r2SCAN+SOC gives Ca2Zn3Al in Cm a DOS near EF (about ±0.2 eV) of 0.416 states/eV per atom.
hybrid DFT (HSE06) gives SnLiIn in F-43m, #216 a DOS near EF (about ±0.2 eV) of 0.388 states/eV per atom and an avg. Fermi velocity vF of 12.48 10⁵ m/s.
mBEEF predicts that NiTaSi in P-62m, #189 has a DOS near EF (about ±0.2 eV) of 0.653 states/eV per atom.
DFT (r2SCAN) predicts that InAuSb in P4/nmm, #129 has a DOS near EF (about ±0.2 eV) of 0.325 states/eV per atom, a directionally averaged bare plasma frequency of 6.358 eV, a Drude plasma frequency for light polarized along c of 6.029 eV, a ρ0λ averaged over transport directions of 14.18 10⁻¹⁶ Ω m², a basal-plane resistivity scaling figure of merit (ρ0λ) of 13.66 10⁻¹⁶ Ω m² and a ρλ along the c-axis of 15.35 10⁻¹⁶ Ω m².
WC gives ZnInNb₄C₂ in P-6m2, #187 a DOS near EF (about ±0.2 eV) of 0.391 states/eV per atom.
DFT (r2SCAN) gives In2AsN in P4/mmm (at 4 GPa) a DOS near EF (about ±0.2 eV) of 0.391 states/eV per atom and an avg. Fermi velocity vF of 5.242 10⁵ m/s.
mBEEF gives ZnCu₂Zr in Fm-3m, #225 a DOS near EF (about ±0.2 eV) of 0.329 states/eV per atom and an avg. Fermi velocity vF of 5.881 10⁵ m/s.
optB88-vdW gives 1T-platinum(IV) selenide in P-3m1, #164 a DOS near EF (about ±0.2 eV) of 0.192 states/eV per atom and an avg. Fermi velocity vF of 3.496 10⁵ m/s.
hybrid DFT (HSE06) gives Ir₂LaB₂N in I4/mmm, #139 a DOS near EF (about ±0.2 eV) of 0.109 states/eV per atom.
DFT (r2SCAN) gives Mo₄NbZr in P-3m1, #164 a DOS near EF (about ±0.2 eV) of 0.659 states/eV per atom.
r2SCAN+SOC predicts that Nb6MoSn in Pm-3 (remark: doubtful) has a DOS near EF (about ±0.2 eV) of 0.610 states/eV per atom.
hybrid DFT (HSE06) gives Sc2GaAl in Fm-3m a DOS near EF (about ±0.2 eV) of 0.293 states/eV per atom, a GH of 41.23 GPa, an aggregate Young's modulus Y (VRH) of 104.9 GPa, a C11 of 93.45 GPa, a C12 of 68.43 GPa and a C44 of 86.27 GPa.
SCAN gives molybdenum triboride (MoB₃) in R-3m, #166 (+0.8% biaxial strain parallel to (0001)) a DOS near EF (about ±0.2 eV) of 0.107 states/eV per atom.
LDA (VWN) predicts that D0a Ni₃Nb (-0.8% biaxial strain parallel to (010)) has a DOS near EF (about ±0.2 eV) of 0.655 states/eV per atom.
vdW-DF3-opt2 gives hcp In in P63/mmc a DOS near EF (about ±0.2 eV) of 0.476 states/eV per atom and an avg. Fermi velocity vF of 12.48 10⁵ m/s.
WC gives Al₄Ti₂Ta in I4/mmm, #139 a DOS near EF (about ±0.2 eV) of 0.561 states/eV per atom.